Task: estimate the HSE result for P_Si near the interface of SiO2 with the polar (0001) and (000-1) faces of 4H-SiC (2.3 Å into the amorphous SiO2 from interface 2, the C face, (000-1), of 4H-SiC against SiO2, at a site bonded to 1 C + 3 O) (remark: one site in one model; one charge is only metastable; its depth differs with its charge; this method missed its lab check).
Answer: +1/0 CTL referenced to the 4H-SiC VBM 4.17 eV, E_C − E(+1/0) for 4H-SiC -1.03 eV, E_t − E_v (+1/0), a-SiO2 6.43 eV, E_C − E_t (+1/0, a-SiO2) 1.05 eV, +1/-1 CTL referenced to the 4H-SiC VBM 3.20 eV and E_C − E(+1/-1) for 4H-SiC -0.06 eV